Computed values

Q: What does PET-OMat-S (machine-learned potential) give for Co2In3Ni (P-3m1, no. 164)?
A: The lowest optical phonon at the zone centre (negative if imaginary) is 101.9 cm⁻¹.

As measured, AlF3 (R-3c) has a formation enthalpy of -1510.4 kJ/mol, or -3.9136 eV/atom (single crystal, 298.15 K, fluorine combustion calorimetry).
Q: What does PBE give for aluminium trifluoride (Cmcm, no. 63)?
A: The energy of formation is -3.54 eV per atom.

Task: estimate the HSE06@PBE result for PbAl2HfO6 (P4/mmm) (on the lattice of BaAl2HfO6).
Answer: calculated band gap 3.54 eV

Q: What does rVV10 give for BiSbSe3 (R3m, no. 160) (-0.5% biaxial strain in the (0001) plane)?
A: The volume is 29.1 Å³ per atom.

Task: estimate the PET-OMat-S (machine-learned potential) result for ordered Sc0.75In0.25N (P4/mmm, no. 123).
Answer: energy of formation -1.38 eV per atom

Task: estimate the EAM (force field) result for Pt2AuAg (P2/m) (remark: without LO-TO splitting).
Answer: top optical phonon 193 cm⁻¹

Task: estimate the PBEsol result for Hf3Ge3N8 (R3).
Answer: calculated band gap 1.27 eV

Q: What does PBEsol give for As3Fe4Li4P (Amm2, no. 38)?
A: The density of states within about 0.4 eV of the Fermi level is 0.570 states/eV per atom, the spin polarisation near the Fermi level is -21.47 % and the largest spin moment on one atom is 0.473 μB.